Computed values

Task: estimate the r2SCAN+rVV10 result for bis(ethylcyclopentadienyl)ruthenium adsorbed on a full inhibitor layer of 1,2,4-triazole (bound by triazole + NH2* → C2H2N3* + NH3; 3.4 per nm²) on amorphous Si3N4 film surface with NH2 and NH site densities of 4.3 and 4.3 nm⁻², respectively (lateral cell area: 1.16 nm²) (remark: one patch of a glass that a learned potential made; the slab has a lower form).
Answer: minimum interatomic distance between H of the adsorbed molecule and N of the inhibitor layer 2.34 Å, z-position of the precursor Ru relative to the top heavy atom of the undisturbed layer 2.1 Å and total Bader charge of the adsorbed molecule 0.00 e

Q: What does r2SCAN+rVV10 give for (1,3-cyclohexadiene)(p-cymene)ruthenium adsorbed on a full inhibitor layer of bis(dimethylamino)dimethylsilane (bound by SiMe2(NMe2)2 → SiC6H17N2* + ½ H2; 1.9 per nm²) on bare Ru(0001) slab (lateral cell area: 1.57 nm²)?
A: The minimum interatomic distance between H of the adsorbed molecule and N of the inhibitor layer is 2.56 Å, the z-position of the precursor Ru relative to the top heavy atom of the undisturbed layer is 1.9 Å and the total Bader charge of the adsorbed molecule is 0.00 e.